First-principles data

Within PBE0@PBE, zinc-blende ZnS in F-43m, cubic (+1% biaxial strain in the (111) plane) is found to have a computed band gap of 3.93 eV. Measurements on unstrained ZnS (sphalerite, F-43m) find a band gap of 3.6 eV (at Γ). Within SevenNet-0 (machine-learned potential), SnAg2F6 in P-31m, trigonal is found to have an elastic constant C11 of 50.86 GPa, an elastic constant C12 of 41.99 GPa, an elastic constant C13 of 48.17 GPa, an elastic constant C33 of 68.07 GPa and an elastic constant C44 of 7.40 GPa. Within DFT-HSE06, Nb2TaAsO10 in Amm2, orthorhombic is found to have a computed smallest direct gap of 4.585 eV. Within DFT-r2SCAN, rutile-type silica (remark: doubtful: it includes the strain energy of another functional's geometry) is found to have an energy relative to the C2221 structure of 133.9 meV/atom. Within DFT-r2SCAN, RuBi2 in Pnnm (on the lattice of RuSb2) is found to have a computed band gap of 0.00 eV. Within rev-vdW-DF2, Pt3NbSSe7 in P3m1, trigonal is found to have a density of 8.276 g/cm³, a mean distance to the nearest neighbour of 2.533 Å, a lattice constant a of 3.690 Å, a lattice constant c of 21.49 Å and a mean distance from the Nb site to its 6 nearest neighbours of 2.602 Å. Within DFT-PBE, TaNbMo2As4 in Pm (-1.2% biaxial strain in the (001) plane) is found to have a volume of 17.0 Å³/atom. SnSi5C6 in Cm, monoclinic (-3.6% biaxial strain in the (001) plane, other dimensions held) was studied in MACE-MPA-0 (machine-learned potential), where its energy relative to the unstrained cell equals 46.20 meV/atom and its mean in-plane stress, positive in tension equals -19.38 GPa. Sr2OF2 in Cmmm, orthorhombic was studied in DFT-PBEsol (remark: without LO-TO splitting), where its highest zone-center phonon equals 511 cm-1. Within DFT-r2SCAN, Ba2Si in Fm-3m is found to have a volume of 43.0 Å³/atom. Within DFT-PBE, a two-dimensional structure of MoReSe4 is found to have a density of states within about 0.2 eV of the Fermi level of 0.477 states/eV per atom. AlB3N4 in Imm2, orthorhombic was studied in DFT-r2SCAN, where its electron effective mass equals 0.72 m_e. Within PBE+D4, Bi2Sb2Se3Te3 in R3m (-3% biaxial strain in the (0001) plane) is found to have a volume of 29.3 Å³/atom. Within HSE06@PBE, SnPbO2 in P4mm, tetragonal (+2% uniaxial strain along [001]) is found to have a computed smallest direct gap of 2.482 eV. Within BLYP, NbW2TiSi4 in Pmm2, orthorhombic (+1% uniaxial strain along [010]) (remark: doubtful: it relaxed to a cell whose proportions differ from the given one's by over 8%) is found to have a volume of 16.0 Å³/atom. Within DFT-PBEsol, AuGaTe2 in I4/mcm (on the lattice of InGaTe2) is found to have a mean distance to the nearest neighbour of 2.896 Å and a mean distance from the Au site to its 4 nearest neighbours of 2.724 Å. Within MACE-MPA-0+D3(BJ) (machine-learned potential), Zn2MgO3 in Cm, monoclinic (Cm order with 50% unlike pairs) is found to have an energy relative to the Cm order with 44% unlike pairs of -0.545 meV/atom. Within DFT-PBE, TlCsBr3 in Pm-3m, cubic (on the lattice of CsTlCl3) is found to have a mean distance to the nearest neighbour of 3.023 Å and a mean distance from the Br site to its 2 nearest neighbours of 2.792 Å. Within DFT-PBE, PbAlIn2Sr2 in P3m1, trigonal is found to have a volume of 30.8 Å³/atom. Ga8P7As in Cm, monoclinic was studied in DFT-HSE06, where its computed band gap equals 2.19 eV. Cs3Rb3O2Br2 in Fmmm (+1.5% biaxial strain in the (001) plane) was studied in DFT-PBE, where its volume equals 38.7 Å³/atom. Within DFT-PBE, PbSiCSn in P3m1 is found to have a formation energy of 0.78 eV/atom. A two-dimensional structure of BN (boron nitride) (+1.5% biaxial strain in its plane) was studied in MACE-MPA-0 (machine-learned potential), where its energy relative to the unstrained cell equals 9.780 meV/atom and its mean in-plane stress, positive in tension equals 3.725 N/m. Within DFT (LDA), K4Cl3Br in Pmmm, orthorhombic (+2.4% biaxial strain in the (010) plane) is found to have an electron effective mass of 0.36 m_e.